Al(N(CH3)2)2Cp adsorbed on Al/Cu-terminated θ-CuAl2(101); rev-vdW-DF2 (remark: the surface itself rearranges); maximum C-C bond length within the adsorbate 1.46 Å; internal Al-C bond length of the adsorbate 2.17 Å